First-principles data

PET-OMAD-S (machine-learned potential) gives a B-on-Si substitution (site 1 of 10) in SnSi5 in P3m1, #156 (substituted fraction x = 1/30) a substitution energy of 0.30 eV.
hybrid DFT (HSE06) predicts that a Ti5Nb2(001) slab in C2/c, #15 (film 13.4 angstroms in thickness) (remark: doubtful: it includes the strain energy of another functional's geometry) has a surface energy of 2.30 J/m².
DFT (PBEsol) gives the (001) surface of YMoN3 in C2/c (5.8 Å film) an ionization potential of 5.29 eV.
DFT (r2SCAN) predicts that a 2D form of Ta2Mo3S5Se5 in Cm, #8 (layer count 2) has a density of states within about 0.2 eV of the Fermi level of 0.391 states/eV per atom.
SevenNet-l3i5 (machine-learned potential) predicts that S substituting for P (next to 1 B) in Ga2B3P5 in Imm2 (1 in 15) has a substitution energy of -0.41 eV.
PET-MAD-S 1.6 (machine-learned potential) gives ordered Ge0.8Sn0.2 in C2/m, #12 a volume of 25.3 Å³ per atom.
DFT (r2SCAN) predicts that LaIrSbO6 in P312, #149 has a lattice constant a of 5.295 Å and a lattice constant c of 5.173 Å.
DFT (PBEsol) predicts that ordered AlP0.25As0.25Sb0.5 in Amm2, #38 has a computed widest gap near the Fermi level of 0.584 eV and a computed gap between filled and empty levels of 0.584 eV.
HISS gives a 2D form of Mg2Al2S2Se3 in P-3m1, #164 (layer count 2) a computed smallest direct gap of 2.962 eV.
DFT (LDA) gives the (10-11) surface of Ti3Nb2Al2 in R-3m (7.6 Å film) (remark: doubtful: it includes the strain energy of another functional's geometry) a surface energy of 2.42 J/m².
hybrid DFT (HSE06) predicts that CoCrFeO4 in Imma, #74 (remark: not the ground state) has a density of states within about 0.4 eV of the Fermi level of 0.000 states/eV per atom and a largest spin moment on one atom of 4.032 μB.
N12 gives Ba4Fe3PbO12 in Im-3m, #229 (remark: doubtful) a spin polarisation near the Fermi level of -48.82 %.
DFT (PBEsol) predicts that Ti2HfMoC4 in C2/m, #12 has a lowest optical phonon at the zone centre (negative if imaginary) of 161.1 cm⁻¹.
DFT (r2SCAN) gives a Cr-on-Sb substitution in famatinite Cu3SbS4 (substituted fraction x = 1/4) a lattice constant a of 5.322 Å, a lattice constant c of 10.68 Å, a mean distance from the doped site to its 4 nearest neighbours of 2.239 Å and a change in volume per atom of -2.427 %.
PET-OMat-S (machine-learned potential) gives a neutral Te-on-Pt antisite (site 3 of 3) in TaPt3Se6Te2 in P3m1 (36-atom cell, from the pure elements) (remark: doubtful: it includes the strain energy of another functional's geometry) a formation energy of 1.81 eV.
LDA+SOC gives a 2D form of TeAsCl in P3m1, #156 (layer count 2) (remark: doubtful) an ionization potential of 4.15 eV.